According to RPBE on r2SCAN geometries, an osmium-on-iridium substitution in IrO₂ (P4₂/mnm, No. 136) (rich limits set by the pure elements or spontaneous vacancies, ignoring other compounds) (remark: not checked against measurements) has a solution energy of Os under Ir-rich conditions, relative to bulk Os of -0.52 eV and a solution energy of Os under O-rich conditions, relative to bulk Os of -2.35 eV.